Si(100)-(2×1), with one F on each dimer atom, surface Si atom (bonded to F and 2 Si, and to F of the adsorbate; 1.5 Å below the adsorbate-free surface's top heavy atom) beside reacted NF3 (split into N (on Si) and 3 × F (on Si)), coverage 0.85 per nm² by r²SCAN on r²SCAN+rVV10 geometries (remark: other products may be lower) => Bader atomic charge q(Si) in the electronic ground state 1.53 e, q$_{Bader}$(Si) with the core hole (hole charge included) 0.91 e